Simulation summary

HfSc2MnRu2 in I4/mmm, tetragonal; MACE-MPA-0 (machine-learned potential); average volume per atom: 16.9 Å3/atom
Cd2HgSSe2 in I-4m2, tetragonal; DFT (r2SCAN); average volume per atom: 28.0 Å3/atom
Mg2ScPd in F-43m, cubic; DFT (r2SCAN); average volume per atom: 18.8 Å3/atom
Cs2RbAg3As2 in R-3m, rhombohedral; OFR2; average volume per atom: 31.5 Å3/atom
TaCu5 in P4/mmm, tetragonal; DFT (r2SCAN); average volume per atom: 12.6 Å3/atom
Hf3SnS8 in R-3m; DFT-PBEsol; average volume per atom: 22.5 Å3/atom
Ni6SiS2 in I4mm, tetragonal; DFT-PBEsol; average volume per atom: 11.8 Å3/atom
Sr4Zn in I4/m, tetragonal; PET-MAD-S 1.6 (machine-learned potential); average volume per atom: 44.9 Å3/atom
Rh8Co in I4/mmm, tetragonal; SevenNet-0 (machine-learned potential) (remark: not the ground state); average volume per atom: 13.9 Å3/atom
CdAlSbSe in R3m, rhombohedral; r²SCAN+D4; average volume per atom: 28.7 Å3/atom
Sn6Te4Se in C2, monoclinic; PET-OMAD-S (machine-learned potential); average volume per atom: 29.4 Å3/atom
PbCd2Se3 in C2/c, monoclinic; MACE-MPA-0 (machine-learned potential); average volume per atom: 25.7 Å3/atom
Cu3NiO4 in Fmmm, orthorhombic; MACE-MPA-0 (machine-learned potential); average volume per atom: 11.0 Å3/atom
BeHg4Te5 in Cm, monoclinic; DFT (r2SCAN); average volume per atom: 33.0 Å3/atom
Y4SeS7 in P1, triclinic; r²SCAN+D3(BJ)-ATM; average volume per atom: 23.1 Å3/atom
TaNb3Zn12 in P-6m2, hexagonal; DFT (r2SCAN); average volume per atom: 15.4 Å3/atom